Within DFT-r2SCAN, BiY$_{3}$O$_{6}$ (P$\bar{1}$, #2) (remark: without LO-TO splitting) is found to have a highest-frequency Γ mode without LO–TO splitting of 582 cm⁻¹.